Simulation summary

1. ZrSiO4 (zirconium silicate) (space group I41/amd), hydrogen-fluorine pair (H_i–F_O), charge state 0, C1 symmetry: PBEsol at r²SCAN's lattice bond length r(H–Si) in the defect centre 1.483 Å, bond length r(F–H) in the defect centre 2.050 Å